First-principles data

PET-OMat-S (machine-learned potential) gives scandium copper oxide (Sc$_3$CuO) in Cmcm (uniaxially strained by +2% along [100], zero transverse strain) a total energy per atom referenced to zero strain of 3.006 meV/atom and a uniaxial stress σ (positive in tension) of 2.861 GPa. Vashishta (force field) gives β-cristobalite O$_2$Si in I$\bar{4}$2d (+2.25% [100]/[001] shear strain) a total energy per atom referenced to zero strain of 0.442 meV/atom and a τ of 0.405 GPa. ADP (force field) gives the Ta-Cu compound TaCu$_2$ in Fd$\bar{3}$m (-0.8% isotropic strain within the (110) plane) a total energy per atom referenced to zero strain of 0.719 meV/atom and an avg. in-plane stress (+ = tension) of -1.089 GPa. r2SCAN+D3(BJ) gives C$_{14}$H$_{18}$Au$_2$Cl$_4$N$_2$ in C2/m (+0.75% isotropic strain within the (001) plane) a total energy per atom referenced to zero strain of 0.113 meV/atom and an avg. in-plane stress (+ = tension) of 0.230 GPa. SevenNet-0 (machine-learned potential) gives the Mg-Sc-Fe compound MgSc$_2$Fe in P4/mmm (-1% isotropic strain within the (001) plane) a total energy per atom referenced to zero strain of 1.183 meV/atom and an avg. in-plane stress (+ = tension) of -0.970 GPa. MACE-MPA-0 (machine-learned potential) gives tetragonal IrTi (+1.8% [001]/[100] shear strain) a total energy per atom referenced to zero strain of 0.923 meV/atom and a τ of 1.103 GPa. DFT-PBEsol gives Ca3Ag2Ga in P4/mmm (-2% biaxial strain in the (100) plane) (remark: doubtful) a total energy per atom referenced to zero strain of 5.111 meV/atom. DFT (LDA) gives a two-dimensional crystal of tungsten sulfide (WS$_2$) (both in-plane lattice constants changed by +1%) a total energy per atom referenced to zero strain of 2.983 meV/atom and a mean in-plane stress (σ$_{xx}$ + σ$_{yy}$)/2 (negative in compression) of 1.851 N/m. PET-OMat-S (machine-learned potential) gives cubic perovskite CaH$_3$Rb (+2.4% isotropic strain within the (001) plane) a total energy per atom referenced to zero strain of 3.600 meV/atom and an avg. in-plane stress (+ = tension) of 1.206 GPa. DFT-r2SCAN gives indium selenide (In$_4$Se$_3$) in Pnnm (+1.8% [010]/[001] shear strain) a total energy per atom referenced to zero strain of 0.679 meV/atom and a τ of 0.421 GPa. DFT-PBEsol predicts that blue gold (AuIn$_2$) (+3.6% [001]/[110] shear strain) (remark: doubtful) has a total energy per atom referenced to zero strain of 1.493 meV/atom. PET-MAD-S 1.6 (machine-learned potential) gives InCuAl2O4 in P-6m2 (-2.25% uniaxial strain along [11-20], other dimensions held) a total energy per atom referenced to zero strain of 5.581 meV/atom and a uniaxial stress σ (positive in tension) of -7.605 GPa. PET-OMAD-S (machine-learned potential) gives the Mo-Al compound Mo$_6$Al$_7$ in R$\bar{3}$m (uniaxially strained by +2% along [0001], zero transverse strain) a total energy per atom referenced to zero strain of 6.021 meV/atom and a uniaxial stress σ (positive in tension) of 6.471 GPa. DFT-r2SCAN gives aluminum telluride (Al$_2$Te$_3$) in I4$_1$md (uniaxially strained by +3.6% along [110]) a total energy per atom referenced to zero strain of 2.805 meV/atom and a uniaxial stress σ (positive in tension) of 0.750 GPa. DFT-r2SCAN predicts that strontium copper zirconium selenide (Sr$_2$Cu$_2$ZrSe$_5$) in C2/m (uniaxially strained by +3% along [010]) has a total energy per atom referenced to zero strain of 6.383 meV/atom and a uniaxial stress σ (positive in tension) of 2.919 GPa. DFT-r2SCAN gives AsGa$_5$Sb$_4$ in I$\bar{4}$ ((110) in-plane biaxial strain of +1.5%, no out-of-plane cell relaxation) a total energy per atom referenced to zero strain of 4.795 meV/atom and an avg. in-plane stress (+ = tension) of 1.916 GPa.